| Crystal | Case | Theory | Remark | e²qQ/h of ²⁷Al [MHz] | Site spin magnetisation (Voronoi-cell integration) [electrons] |
|---|---|---|---|---|---|
| w-aluminum nitride | carbon-germanium pair (C<sub>N</sub>–Ge<sub>Al</sub>), charge -1, spin 1/2, about Cs symmetry, nucleus: Al with 4 N at 1.87 to 1.91 Å, 2.95 Å from the atom with the most spin, mean of 2 alike | r2SCAN on HSE06 geometries | this charge is never the stable one | -3.50 | 0.028 |